Simulation summary

formula	system	theory	remark	nuclear quadrupole coupling constant C_Q of ¹⁷O [MHz]
a-InGaZnO₄ (low density, 4.75 g/cc)	O atom (bonded to 2 In and 1 Ga at 1.91 to 2.12 Å), melt-quench model no. 4, without defects	r²SCAN with semicore states	such values missed their lab check; a learned potential made the glass	5.94